1. Si2CGe in R3m, (11-20)-oriented surface, 8.4 Å slab: PBEsol WF 4.44 eV